DFT results

With HSE06, we obtain for Co4GeC13O13 [P-1, #2] a computed VBM–CBM gap of 3.18 eV.
Calculations on Sn7Ge15IrO48P [P1, #1] with r2SCANh yield a computed E_g^SOC of 1.69 eV and a decomposition energy ΔE_d (compound minus competing phases) of 90 meV atom⁻¹.